Calculated properties

We ran HSE06 hybrid DFT on a missing O atom adjacent to Sc at the Hf position in monoclinic HfO2 [#14] (on the O site with 3 Hf neighbours at a mean 2.08 Å, net spin 0 μB at charge +1 and 1 μB at charge 0, in a metastable form at charge 0) and found that its transition level ε(+1/0) measured from the VBM is 4.10 eV and its transition level ε(+1/0) measured down from the CBM is 1.62 eV.